Simulation summary

Ni₂GeSi (Pmc2₁) by DFT-PBEsol => mean atomic volume 12.5 Å^3/atom
Mg2Zn8Se2Te3S5 (Pm) by DFT-PBEsol => mean atomic volume 23.0 Å^3/atom
InBiSb (P6₃/mmc) by DFT (LDA) => mean atomic volume 28.1 Å^3/atom
NaCd2InS4 (I-42m) by SevenNet-l3i5 (machine-learned potential) => mean atomic volume 26.7 Å^3/atom
Ru2PtAl3 (P4/mmm) by PET-OMat-S (machine-learned potential) => mean atomic volume 13.8 Å^3/atom
SrB₂C₂ (I4/mcm) by DFT-HSE06 => mean atomic volume 11.8 Å^3/atom
Co7Ge3 (C2/m) by DFT-PBEsol => mean atomic volume 11.0 Å^3/atom
CrFeCo2 (I-4m2) by MEAM (force field) => mean atomic volume 11.4 Å^3/atom